crystal & case & functional & remark & isotropic ¹³⁷Ba hyperfine coupling a [MHz] & anisotropic ¹³⁷Ba hyperfine parameter b (A∥ = a + 2b) [MHz] \\
\hline
baddeleyite-type HfO$_2$ & Ba$_{\mathrm{Hf}}$–Zr$_{\mathrm{Hf}}$ center, charge -1, spin 1/2, about C1 symmetry, nucleus: Ba with 8 O at 2.38 to 3.28 Å, part of the defect, 4.43 Å from the atom with the most spin & PBEsol on HSE06 geometries & this charge is never the stable one; the isotropic part lacks core polarization & 80.4 & 34.0 \\